Calculated properties

MACE-MPA-0 (machine-learned potential) gives an indium dopant on a lead site (next to 3 S and 3 Se) in Pb5S2Se2Te [Cm] (sublattice concentration 1/15) an energy of substitution of 0.4 eV.

PBEsol+D3 predicts that Sn substituting for P (site 2 of 2) in Ga6P5As [P31m] (1 in 15) (remark: doubtful: it includes the strain energy of another functional's geometry) has an energy of substitution of 1.9 eV.

vdW-DF-C09 gives Cd substituting for Ga (site 2 of 3) in InGa5PAs5 [P2] (1 in 10) (remark: doubtful: it includes the strain energy of another functional's geometry) an energy of substitution of 1.1 eV.

r2SCAN meta-GGA gives Sn substituting for Ge in GeCu2O4 [C2/c] (1 in 4) an energy of substitution of 0.7 eV.

r2SCAN+SOC predicts that B substituting for C in Ti3TaC [C2/m] (1 in 6) (remark: doubtful: it includes the strain energy of another functional's geometry) has an energy of substitution of 1.4 eV.

r2SCAN meta-GGA gives a zinc dopant on an indium site in Ba2In2O5 [C2/c] (sublattice concentration 1/8) an energy of substitution of 1.9 eV.

HSE06 hybrid DFT gives an iridium dopant on a rhodium site (next to 4 Mg and 4 Y) in MgRh3Y2 [P-3m1] (sublattice concentration 1/18) an energy of substitution of 0.5 eV.

DFT (PBEsol) gives a calcium dopant on a copper site in stannite-type Cu2HgSnTe4 (sublattice concentration 1/8) an energy of substitution of -1.8 eV.

DFT (PBEsol) gives a scandium dopant on a copper site in chalcopyrite CuGaS2 (sublattice concentration 1/10) (remark: doubtful) an energy of substitution of 0.1 eV.

AM05 gives a copper dopant on a zinc site in O2Zn [Pa-3] (sublattice concentration 1/16) (remark: doubtful: it includes the strain energy of another functional's geometry) an energy of substitution of 2.0 eV.

GAM predicts that Pb substituting for Ta in TaS2 [R-3m] (1 in 8) (remark: doubtful: it includes the strain energy of another functional's geometry) has an energy of substitution of 3.4 eV.

r2SCAN meta-GGA predicts that a palladium dopant on a silicon site in β-cristobalite O2Si [I-42d] (sublattice concentration 1/16) has an energy of substitution of 11.4 eV.

DFT (PBEsol) predicts that a europium dopant on a barium site in Al4Au4Ba3 [I-42m] (sublattice concentration 1/9) has an energy of substitution of -0.1 eV.

r2SCAN meta-GGA predicts that Co substituting for Rh in LiZrRhSn [F-43m] (1 in 8) has an energy of substitution of 1.5 eV.

SevenNet-0 (machine-learned potential) predicts that Ga substituting for Si in ZrCoSi [Pnma] (1 in 8) has an energy of substitution of 1.0 eV.

PET-OMat-S (machine-learned potential) gives an antimony dopant on an arsenic site (9-fold site) in As4Rh6Sc [P-6m2] (sublattice concentration 1/12) an energy of substitution of 0.4 eV.

HSE06 hybrid DFT gives a germanium dopant on an aluminum site (next to 6 Al, 1 Co, 1 Cu and 3 Rh) in Al6CoCu2Rh [P3m1] (sublattice concentration 1/18) an energy of substitution of 0.5 eV.

N12 predicts that a cadmium dopant on an aluminum site in AlCuSTe [I212121] (sublattice concentration 1/8) (remark: doubtful: it includes the strain energy of another functional's geometry) has an energy of substitution of 0.8 eV.

AM05 predicts that a germanium dopant on a nickel site in BNi [Cmcm] (sublattice concentration 1/12) (remark: doubtful: it includes the strain energy of another functional's geometry) has an energy of substitution of 4.1 eV.

r2SCAN+rVV10 gives Sb substituting for Se in MnAgIn2Se4 [I-42m] (1 in 16) (remark: doubtful: it includes the strain energy of another functional's geometry) an energy of substitution of 0.6 eV.

r2SCAN meta-GGA gives a cadmium dopant on a vanadium site in A15 AuV3 [Pm-3n] (sublattice concentration 1/24) an energy of substitution of 0.9 eV.

MACE-MPA-0 (machine-learned potential) predicts that Ag substituting for In in ZrRhNiIn [F-43m] (1 in 8) has an energy of substitution of 0.8 eV.

r2SCAN meta-GGA gives a fluorine dopant on an oxygen site (site 2 of 3) in O4S3Y4 [Amm2] (sublattice concentration 1/12) (remark: doubtful) an energy of substitution of 0.3 eV.

r2SCAN+rVV10 gives a nickel dopant on a platinum site (4-fold site) in Ba2CuGe4Pt3 [C222] (sublattice concentration 1/9) an energy of substitution of 1.0 eV.